Li2Hf6CON6 in Fm-3m by DFT (r2SCAN) → ρ_calc 11.13 g/cm³, decomposition energy ΔE_d (compound minus competing phases) 156 meV per atom, cohesive energy 6.78 eV atom⁻¹, total density of states (TDOS) at E_F 0.12 per eV per atom
Ti5ON4 in P63/mmc by DFT (r2SCAN) → ρ_calc 5.40 g/cm³, decomposition energy ΔE_d (compound minus competing phases) 31 meV per atom, cohesive energy 6.63 eV atom⁻¹, total density of states (TDOS) at E_F 0.44 per eV per atom
AlB2-type tantalum diboride, spin-orbit: if heavy by Eliashberg theory (on r²SCAN's linear response, with PBEsol's spin-orbit correction) → superconducting transition temperature from isotropic Eliashberg theory 15.0 K, T_c (anisotropic Eliashberg, r2SCAN, any SOC correction included) 15.6 K, dimensionless e-ph coupling constant 1.14, r2SCAN logarithmically averaged phonon energy ħω_log, with the spin-orbit coupling correction if any 19.0 meV, linear specific heat coefficient γ_el (r2SCAN, incl. any SOC correction) 4.65 mJ/(mol K²), clean-limit λ_L (r2SCAN, SOC-corrected where applicable) 32 nm
Ni4VO4(PO4)F2 in P2_1/c by DFT (r2SCAN) → shear elastic modulus 46 GPa, modulus of elasticity 123 GPa
CsKPdC2 in P3m1 by hybrid DFT (HSE06) → calculated energy gap 2.48 eV
(10-2)-oriented ZnSc8Hf6N15 surface in C2/m by DFT (r2SCAN) → work function 2.03 eV
MnCo2 in P-3m1 by phonons alone in PBEsol, with the spins held in order, at 300 K (remark: relaxed again to a volume 9% smaller than its try's) → electron mean free path due to electron-phonon scattering at 300 K 3.7 nm, resistivity due to electron-phonon scattering at 300 K 18.03 micro-ohm cm
Ti3Ru3SiP2 in P-62m by r²SCAN+rVV10 → shear elastic modulus 113 GPa, modulus of elasticity 292 GPa